DFT results

r2SCAN meta-GGA gives Ni2SiGe (#225) (external pressure of 8 GPa) (remark: without LO-TO splitting) an ω_max(Γ) of 252 cm-1.